DFT results

A free-standing [0001] nanowire (d = 1.07 nm) of Ti (space group P63/mmc, hexagonal) (24 atoms/cell) was studied in DFT-r2SCAN (remark: this method missed its lab check on elements' work functions; magnetic here, unlike the bulk, perhaps spuriously), where its workfunction ϕ equals 3.45 eV.